Simulation summary

At the DFT (r2SCAN) level, Mg4Te3Se [P-4m2] shows a theoretical direct gap Eg^dir of 2.80 eV.